Calculated properties

The point defect Na_i in hafnium nitride (space group Fm-3m) was studied in DFT (r2SCAN), where its Bader charge on Na equals 0.73 e, its local magnetic moment on Na equals 0.0 μ_B, its Ω_rel equals 16.6 Å^3, its shortest sodium-nitrogen distance equals 2.05 angstrom and its shortest sodium-hafnium distance equals 2.31 angstrom.

a 2-atom Mo cluster on Ta(110) (lowest form found, unreacted with the surface) was studied in DFT (PBEsol) (remark: the same calculation in r2SCAN+rVV10 missed its lab check), where its island binding energy per atom with respect to well-separated adatoms (> 0 if bound) equals 0.28 eV, its reaction energy for cluster(N) → cluster(N−1) + isolated adatom, all adsorbed equals 0.56 eV, its E_f/atom, referenced to the bulk metal equals 1.01 eV and its average binding energy per atom of the supported cluster, free-atom reference (positive = bound) equals 6.11 eV.

F at the Σ5 (210)[001] symmetric tilt grain boundary in fcc Ir (substituting for Ir, 3.03 solute atoms per nm²) was studied in DFT (r2SCAN) (remark: the solute changed the boundary's structure), where its minimum F-Ir internuclear distance equals 2.03 angstrom, its Bader partial charge on the F solute equals -0.66 e and its change in grain boundary normal expansion with respect to the clean boundary equals -0.15 angstrom.

The point defect Mn_Si in 4H-silicon carbide (Si(h) site, total magnetization 4 μ_B (q = -1) and 5 μ_B (q = -2)) was studied in hybrid DFT (HSE06), where its charge-state transition level (−/2−) referenced to the VBM equals 2.09 eV and its charge-state transition level (−/2−) under the CBM equals 1.05 eV.

Within LAK on r2SCAN geometries, a Ga atom (neighbours O at 1.84, 1.85, 1.86 and 1.93 Å; nearest metal Zn at 2.92 Å; 4.05 Å from the defect) at an O vacancy (charge +1; the missing O was bonded to 1 In and 2 Ga; nearest metals Ga at 1.5 Å, Ga at 1.7 Å, In at 2.4 Å, In at 3.4 Å and In at 3.7 Å) in amorphous InGaZnO4 generated with a cooling rate of 270 K/ps (remark: not checked against measurements; a learned potential made the glass; the isotropic part lacks core polarization; this form is never the stable one in HSE06) is found to have a Ga-69 isotropic HFCC of 97.0 MHz, a ⁶⁹Ga hyperfine tensor principal component with the smallest absolute value of 92.0 MHz, a principal ⁶⁹Ga HFCC (middle in magnitude) of 92.0 MHz and a largest-magnitude principal component of the gallium-69 hyperfine interaction of 107 MHz.

Within B2GP-PLYP-D3(BJ)//ωB97X-D3(BJ), gaseous B(AsH3) (name: (arsine)boron) (remark: not checked against measurements) is found to have a vertical ionization potential of 6.88 eV, an IE_ad of 6.75 eV, a vertical electron affinity of 0.36 eV, an AEA (anion consists of loosely bound fragments) of 0.84 eV and a VDE of the anionic complex of weakly interacting fragments of 0.93 eV.

Within CCSD(T)-corrected RPA+rSE//r2SCAN+rVV10, InMe3 adsorbed on β-Si3N4(0001) with 6.0 NH2 and 6.0 NH per nm² (intact molecule, surface coverage 0.67 nm^-2) (remark: not checked against measurements) is found to have an adsorption energy, negative when adsorption is favourable of -0.98 eV.

a free-standing (011) film of 8 cation layers cut from polar orthorhombic (Pca21) ZrO2 (polar axis c, with 1 × (O replaced by 2 F) on each face per 38 Å² cell, faces named by its polarization as cut) was studied in r2SCAN+rVV10 (remark: not checked against measurements; the film left that phase as it relaxed, and what it became depends on the search), where its (d_7,8 − d_bulk)/d_bulk for cation planes numbered from the +P face equals -17.0 %.

Within ωB97M-V/C-PCM//B3LYP-D4, the reaction in which H2O2 oxidizes the Si-Si bond of the silicon model cluster SiH2(OH)-SiH2F in water (explicit solvation by 3 extra waters, 1 molar etchant, oxidation in more than one elementary step) (remark: this method missed its lab check; the change with temperature is unreliable) is found to have a log10 of the per-bond transition state theory rate in s⁻¹ at 80 °C in 1 M etchant of 0.6.

monoclinic (P21/c) HfO2 with Ge on 25% of the cation sites (stress-free, one quasi-random Hf24Ge8O64 cell) was studied in r2SCAN+rVV10 (remark: not checked against measurements; the monoclinic phase is strongly distorted), where its VRH bulk modulus equals 208 GPa and its shear modulus (Voigt–Reuss–Hill average) equals 79 GPa.

MgZr2 (space group R-3m) was studied in RPBE + Boltzmann transport with electron-phonon scattering (remark: the same calculation in r2SCAN missed its lab check), where its phonon-limited electrical resistivity along a at 295 K equals 39.4 μΩ·cm, its c-axis phonon-limited resistivity at 295 K equals 187 μΩ·cm, its electron-phonon resistivity ρ_e-ph at 295 K (inverse of the orientationally averaged conductivity) equals 53.5 μΩ·cm and its electron mean free path at 295 K, ρλ/ρ_ph equals 4.02 nm.

Within r2SCAN+rVV10//rev-vdW-DF2, CH3CNC(CH3)NC(CH2)CH2 adsorbed on Ni-terminated δ-Ni2Si(100) (axes b < a < c) (remark: the same calculation in rev-vdW-DF2 missed its lab check) is found to have a formation energy w.r.t. CH4(g) + NH3(g) + H2(g) of 7.90 eV.

aqueous [Ru(C3H2O4)(H2O)4] (octahedral, singlet, ligand bound by 2 carboxyl O; ligand, in any protonation state: malonate) was studied in B3LYP-D4/C-PCM with no outer waters, where its distance from the most positive H to its bonded O atom equals 0.972 angstrom, its ZPE equals 408.7 kJ mol⁻¹ and its ruthenium coordination number (CN) equals 6.

Within HISS, the point defect C_i in corundum (alumina) (spin-polarized, total moment 0 μB at charge state 0 and 1 μB at charge state -1) is found to have a ΔQ (0/-1) of 2.14 amu^½ Å and a max. atomic displacement, 0/-1 of 0.26 angstrom.

The point defect Cr_Hf in HZO (space group Cmmm) (under the most favourable growth conditions for the dopant, Δμ_Cr = -4.49 eV and Δμ_Hf = -9.21 eV relative to the elemental phases) was studied in r2SCAN with HSE06 band edges (remark: the host itself is unstable; the chemical potentials are unsure; not checked against measurements), where its defect formation energy E^f for a mid-gap Fermi level equals 0.16 eV.

V_O in a-In-Ga-Zn-O (In:Ga:Zn = 1:1:2) (per-site values, averaged) was studied in HISS + transition-state theory with r2SCAN prefactors (remark: a learned potential made the glass; not checked against measurements), where its common logarithm of the vacancy jump frequency in s⁻¹ over the lowest barrier, charge state +2, at 100 °C equals 3.1, its common logarithm of the vacancy jump frequency in s⁻¹ over the lowest barrier, charge state +2, at 250 °C equals 6.0 and its common logarithm of the vacancy jump frequency in s⁻¹ over the lowest barrier, charge state +2, at 400 °C equals 7.6.

Within LDA on r2SCAN+rVV10 geometries, a vacuum-separated HfO2 (010) slab containing 6 cation planes and constructed from the non-centrosymmetric orthorhombic structure (space group Pca2_1) (polar axis: c, adsorbed H2O: 1 per face, cell area: 26 Å²) (remark: not checked against measurements; sensitive to the arrangement of H) is found to have an abs(E_vac(top face) − E_vac(bottom face)) of 0.01 eV.

Within LC-ωPBE-D3(BJ)/SMD//B3LYP-D4, the Si–Ge bond-breaking reaction of water with SiH2(GeH3)-GeH3 (a cluster mimicking SiGe) promoted by aqueous ethane-1,2-diamine (3 extra explicit H2O, [etchant] = 1 M, associative pathway) (remark: this method missed its lab check) is found to have a ΔG of the reactant complex vs. separated reactants (25 °C) of 19.9 kJ mol⁻¹, an activation free energy from the separated reactants to the first transition state (Si–O bond formation) at 25 °C of 68.0 kJ mol⁻¹, a ΔG of the first intermediate (adduct) vs. separated reactants at 25 °C of 55.8 kJ mol⁻¹, a G(INT2) − G(separated reactants) at 25 °C (bond broken, new group on the center) of 50.7 kJ mol⁻¹, a TS3 free energy referenced to the free reactants (H transfer, 25 °C) of 55.1 kJ mol⁻¹ and a ΔG(separated reactants → product complex) at 25 °C of -29.8 kJ mol⁻¹.

Within transition-state theory on rev-vdW-DF2//r2SCAN+rVV10, MoCl5 adsorbed on a full inhibitor layer of trimethoxy(propyl)silane (bound by Si(nPr)(OMe)3 + H* → SiC5H13O2* + CH4O; 2.0 per nm²) on a-TiO2 (4.1 OH/nm²) (cell footprint 1.46 nm²) (remark: not checked against measurements; one patch of a glass that a learned potential made; with estimated vibrations) is found to have an Arrhenius activation energy E_a,des for desorption of the intact molecule, T = 400 °C of 0.54 eV, a log10 of the molecular desorption rate constant in s⁻¹ at 250 °C of 11.3, a log10 of the molecular desorption rate constant in s⁻¹ at 400 °C of 12.5 and a log10 of the molecular desorption rate constant in s⁻¹ at 550 °C of 13.2.

A C atom (in C4H12NOSi; bonded to 3 H and C; one of 2 alike) of the adsorbed product of the step O-SiH2(NEt2)* + N2O → O-SiH(NEt2)(OH)* + N2 (earlier: SiH2(NEt2)2 binds at O-H and loses NEt2 as HNEt2) on hydroxylated α-cristobalite SiO2(101) (single silanols, 4.9 OH/nm²) (surface concentration Γ = 0.61 nm⁻²) was studied in r2SCAN+rVV10 (remark: the product may have lower forms), where its bonded C–H distance equals 1.09 angstrom, its interatomic distance between bonded C atoms equals 1.52 angstrom and its Δz above the uppermost heavy atom of the adsorbate-free surface equals 2.7 angstrom.

the gas-phase reaction YCp3(py) → YCp3 + pyridine (py: pyridine) was studied in a collision-limit estimate on ωB97M-V//PBE0-D3(BJ) (remark: not checked against measurements), where its log10 of the upper-bound first-order rate constant (s⁻¹) in the high-pressure limit at 200 °C equals 9.8, its log10 of the upper-bound first-order rate constant (s⁻¹) in the high-pressure limit at 300 °C equals 11.3 and its log10 of the upper-bound first-order rate constant (s⁻¹) in the high-pressure limit at 400 °C equals 12.3.

an O vacancy with added H near the interface of amorphous SiO2 on amorphous InGaZnO4 (2.2 Å into the amorphous InGaZnO4 from interface 2) was studied in HISS (remark: one site in one model; the defect moves or rebonds away from this site; an unsure charge correction; a lower structure may be missing; the passivant doesn't stay bonded at the defect; includes a wider rearrangement of the stack; not checked against measurements), where its energy required to remove the H atom to a free atom, with the Fermi level at the VBM of amorphous InGaZnO4 equals 6.35 eV and its detachment energy of hydrogen as a free atom when the Fermi level lies at midgap of amorphous InGaZnO4 equals 4.58 eV.

Within optB88-vdW//rev-vdW-DF2, cyclo[CCHCHCHCHCH] adsorbed on Si-terminated tetragonal MoSi2(112) precovered with 16.9 Si per nm² (1.24 nm² of surface per periodic cell) (remark: the same calculation in rev-vdW-DF2 missed its lab check on clean surfaces; the surface itself rearranges; the layer rearranges into a lower form than its reference; the layer has a lower arrangement that the search missed) is found to have an E_form using CH4 gas and H2 gas as references of 5.37 eV and a ΔE_ads relative to the clean surface (positive = weaker adsorption) of -0.17 eV.

gaseous PCl2⁻ (anion of: phosphorus dichloride) was studied in ωB97M-V//ωB97X-D3(BJ), where its multiplicity of the most stable spin state equals 1.

Within PBE0-D3(BJ)//ωB97X-D3(BJ), the gas-phase reaction Hf(N(CH3)2)3Cp + Si(OH)(NH2)3 → Hf(OSi(NH2)3)(N(CH3)2)3 + CpH (second reactant: a molecular model of a silanol on nitride; surface modeled: silicon nitride) (remark: not checked against measurements; another of the model's groups binds in the highest saddle, which may lie too low) is found to have an enthalpy barrier at 298 K with respect to the free reactants on the singlet potential energy surface of 10.7 kJ mol⁻¹.

the gas-phase reaction e + SrBr → Sr⁺ + Br + 2e was studied in CCSD(T)//ωB97X-D3(BJ) (remark: not checked against measurements), where its thermochemical threshold at 0 K equals 9.23 eV.

An O atom (bonded to H and C, and to Al of the surface) of intact adsorbed HCOOH on clean NiAl(110) surface (surface concentration Γ = 1.08 nm⁻²) was studied in r2SCAN ΔSCF on r2SCAN+rVV10 geometries (remark: not checked against measurements), where its XPS chemical shift of O 1s vs. O bonded to H and C in the free HCOOH molecule, corrected by adding the adsorbate-free surface's work function equals -3.20 eV, its initial-state part of the O 1s shift (relative to O bonded to H and C in gaseous HCOOH, after adding the adsorbate-free surface's work function) equals 0.32 eV and its final-state (screening) part of the O 1s shift (relative to O bonded to H and C in gaseous HCOOH, after adding the adsorbate-free surface's work function) equals -3.52 eV.

Within PBE0-D3(BJ)//ωB97X-D3(BJ), the gas-phase dissociative electron attachment e⁻ + Ir(Me-amd)(CO)2 → Ir(Me-amd)(CO)⁻ (rearranged) + CO (Me-amd: N,N'-dimethylacetamidinato) (remark: not checked against measurements) is found to have a thermochemical threshold at 0 K of 1.76 eV.

the rupture of the Ti–N linkage of TiF3-NH2, a molecular model of the oxidised titanium nitride surface, by the F⁻ anion in aqueous medium (3 additional explicit water molecules, 1 M etchant, pathway in which the metal first binds the incoming group) was studied in ωB97M-V/C-PCM//B3LYP-D4 (remark: this method missed its lab check; the metal has fewer neighbors than in many solids, so may react far more easily than its film; the metal may hold too few waters; ωB97M-V's barriers on metals are below measured ones), where its ΔG‡(25 °C, largest rise from reactants or any earlier minimum) equals 38.5 kJ mol⁻¹ and its log10 of the per-bond transition state theory rate in s⁻¹ at 25 °C in 1 M etchant equals 6.1.

Within DFT (r2SCAN), the point defect Cl_i in cobalt disilicide (space group Fm-3m) (remark: a host atom left its site as it relaxed; may depend on the cell's size) is found to have a relaxation volume in a 192-site supercell of 23.9 Å^3, a shortest defect–Co distance of 2.02 angstrom and a Bader charge on the Cl point-defect atom of -1.03 e.

Within r2SCAN+rVV10, the reaction CH3* + H* → CH4(g) (recombinative desorption) at two top atoms that surface each other across a trough (Si-CH3 and Ge-H) on otherwise hydrogen-terminated Si(110) surface (calculated in a cell of 1.25 square nanometers) is found to have a zero-point correction to the activation barrier (from the start of the path) of -0.07 eV and a zero-point correction to the reaction energy (to the separated products) of 0.01 eV.

cyclo[C(CH2CH3)(SiCl3)CHCHCHCH] adsorbed on the mixed Ru/Si-terminated (110) surface of CsCl-type RuSi was studied in detailed balance with unit sticking on optB88-vdW//rev-vdW-DF2 (remark: the same calculation in rev-vdW-DF2 missed its lab check on binding energies), where its log10 of the desorption rate constant in s⁻¹ at 200 °C equals 10.0, its log10 of the desorption rate constant in s⁻¹ at 300 °C equals 11.6 and its log10 of the desorption rate constant in s⁻¹ at 400 °C equals 12.7.